r²SCAN predicts that Br migration by the interstitial mechanism in W (Pm-3n) (at the highest saddle for diffusion in three dimensions, Br next to 5 W, host W displaced off the lattice sites) has a minimum Br-W distance of 2.22 angstrom, a Br offset from the closest perfect-lattice W position (a vacancy) of 1.35 angstrom and a bromine hopping distance of 2.53 angstrom.